Simulation summary

MACE-MPA-0 (machine-learned potential) run on PtPd3Au2 (space group P4/mmm) finished: stiffness matrix element C44 = 68.84 GPa, polycrystalline Poisson's ratio ν (Hill average) = 0.368, longitudinal sound velocity v_l (polycrystalline) = 3.767 km/s, speed of sound (shear waves, polycrystal) = 1.722 km/s, elastic-constant Debye temperature T_D = 227.9 K
MACE-MPA-0 (machine-learned potential) run on V3Mo2Rh (space group #123) finished: stiffness matrix element C44 = 59.04 GPa, polycrystalline Poisson's ratio ν (Hill average) = 0.363, longitudinal sound velocity v_l (polycrystalline) = 6.410 km/s, speed of sound (shear waves, polycrystal) = 2.973 km/s, elastic-constant Debye temperature T_D = 409.7 K
DFT-LDA run on Li2SrO2 (space group #164) finished: stiffness matrix element C44 = 70.68 GPa, polycrystalline Poisson's ratio ν (Hill average) = 0.233, longitudinal sound velocity v_l (polycrystalline) = 6.671 km/s, speed of sound (shear waves, polycrystal) = 3.936 km/s, elastic-constant Debye temperature T_D = 574.6 K
EAM (force field) run on Ti3Fe2Pd (space group #123) finished: stiffness matrix element C44 = 89.68 GPa, polycrystalline Poisson's ratio ν (Hill average) = 0.370, longitudinal sound velocity v_l (polycrystalline) = 5.297 km/s, speed of sound (shear waves, polycrystal) = 2.403 km/s, elastic-constant Debye temperature T_D = 327.6 K